- YPb2 (I41/amd): DFT-LDA E$_{form}$ -0.3 eV/atom [lab value: YPb2 (phase not stated): formation enthalpy = -111.7 kJ/mol (direct isoperibol calorimetry)]
- CaGa2S4 (I4/m): hybrid DFT (HSE06) (remark: doubtful) harmonic average of the effective mass of holes over crystal directions 0.807 m₀
- Cs1 Na2 Sb1 Se4 (I-42m), +1.6% uniaxial strain along [100]: MACE-MPA-0 (machine-learned potential) volume per atom 36 Å^3/atom
- ordered Hf$_{0.5}$Zr$_{0.5}$OSe (Pmm2), at 4 GPa: rSCAN calculated direct gap E$_{g}$,dir 1.079 eV